DFT results

ordered Sn2Te2.5S0.5 (space group C2/m, #12) by r2SCAN (remark: doubtful: the result may have an error that comes from the set-up or the analysis) -> average Sn-site bond length (first coordination sphere) 3.024 Å
Ge3SnC4 (space group Pm) by r2SCAN -> average Sn-site bond length (first coordination sphere) 2.426 Å
Sn6H18F2N2Pd (space group C2/m, #12) by r2SCAN+rVV10 -> average Sn-site bond length (first coordination sphere) 1.711 Å
AgCu2Sn5 (space group Cm, #8) by r2SCAN -> average Sn-site bond length (first coordination sphere) 3.356 Å
IrSn2 (space group C2/m, #12) by r2SCAN -> average Sn-site bond length (first coordination sphere) 2.906 Å